| crystal | space group | system | theory | remark | result |
|---|---|---|---|---|---|
| Au5Bi | R32 | - | GGA-PBE | doubtful | mean distance to the closest neighbouring atom 2.913 Å; lattice constant c 13.97 Å |
| CsAuTe | Pmma, No. 51 | (001) biaxial strain, ε$_{∥}$ = -3.6%, ε$_{⊥}$ = 0 | GGA-PBEsol | - | mean distance to the closest neighbouring atom 2.961 Å; shortest center-to-vertex distance in the Au coordination polyhedron 2.618 Å; longest Au–neighbour distance in the first coordination sphere 2.618 Å |